First-principles data

Within HSE06, LiGeSbSe3 (space group P1, #1) is found to have a calculated band-gap energy of 0.6 eV.
Within r2SCAN+rVV10, Hf5Si3 (space group P6_3/mcm, #193) is found to have a calculated band-gap energy of 0.0 eV.
Within HSE06, Mg3TiO2(BO3)2 (space group Pmc2_1, #26) is found to have a calculated band-gap energy of 4.2 eV.
ErAgW2O8 (space group C2/m, #12) was studied in r2SCAN (remark: 4f levels left out), where its calculated band-gap energy equals 3.3 eV.